α-quartz SiO₂(0001) with a geminal silanol density of 9.7 nm⁻², B atom (bonded to 3 F, and to O of the surface) of intact adsorbed BF3, coverage 0.70 per nm²; HSE06 ΔSCF on r2SCAN+rVV10 geometries (remark: its lab check passed, but had no case like this); BE(B 1s) relative to E_vac of the surface prior to adsorption (single-line experimental calibration): 200.21 eV